Q: What does HSE give for TlPuI4 (C2/m)?
A: The calculated band gap is 2.27 eV.

Task: estimate the r2SCAN+rVV10 result for monoclinic I₆NpTl (C2/m).
Answer: hole density of states mass 1.8 m_e, effective density of valence states at 300 K 6.1e+19 per cm³ and distance to the next valence band of its spin 0.00 eV